First-principles data

formula	symmetry	functional	calculated band gap [eV]
rhombohedral Ti3CuAg2S8	R-3m, rhombohedral	HISS+SOC	0.0